First-principles data

Calculations on Sn12Cr (Im-3) with DFT (r2SCAN) yield a heat of formation of 0.22 eV atom⁻¹.
Calculations on KLu2NbO6 (P21/c) with DFT (PBEsol) (remark: without LO-TO splitting) yield a highest phonon wavenumber at q = 0 (without LO–TO splitting) of 757 cm⁻¹.
With r²SCAN+D4, we obtain for C12H10CuN12 (P-1) (+0.75% biaxial strain in the (001) plane) a maximum site-projected spin moment of 0.679 μ_B.
With HSEsol, we obtain for VNaCs2ClF5 (I4mm) (spins ferromagnetic) a maximum site-projected spin moment of 1.863 μ_B.